Simulation summary

| Compound | Case | Theory | Remark | Result |
|---|---|---|---|---|
| F-terminated Si(100)-(2×1) (one F per dimer atom) | etch step (*Si)2(*SiF)SiF + HF(g) → (*Si)(*SiF)SiF2 + *SiH (HF breaking the Si-Si back bond; biaxially strained by -2%), 1.14 nm² cell | transition-state theory on HSE06-D3(BJ)//r²SCAN+rVV10 | r2SCAN+rVV10 missed its lab check on barriers | log₁₀ of the barrier-crossing rate (s⁻¹ per free site) from the gas phase at 25 °C and 1 Torr -19.7; log₁₀ of the barrier-crossing rate (s⁻¹ per free site) from the gas phase at 250 °C and 1 Torr -10.0; log₁₀ of the barrier-crossing rate (s⁻¹ per free site) from the gas phase at 600 °C and 1 Torr -4.8; log₁₀[k(25 °C)/s⁻¹] for reaction from the adsorbed complex -14.6; log₁₀[k(250 °C)/s⁻¹] for reaction from the adsorbed complex -3.1; log₁₀[k(600 °C)/s⁻¹] for reaction from the adsorbed complex 3.1 |
| α-cristobalite SiO2(101) at a single-silanol coverage of 4.9 groups/nm² | etch step (*O)3Si(CF3) + HF(g) → (*O)3SiF + CHF3(g) (HF replacing CF3), 1.63 nm² cell | transition-state theory on r²SCAN+rVV10 | this method missed its lab check on barriers | log₁₀ of the barrier-crossing rate (s⁻¹ per free site) from the gas phase at 250 °C and 1 Torr -13.5; log₁₀ of the barrier-crossing rate (s⁻¹ per free site) from the gas phase at 600 °C and 1 Torr -6.9; log₁₀[k(25 °C)/s⁻¹] for reaction from the adsorbed complex -26.1; log₁₀[k(250 °C)/s⁻¹] for reaction from the adsorbed complex -9.3; log₁₀[k(600 °C)/s⁻¹] for reaction from the adsorbed complex -0.3 |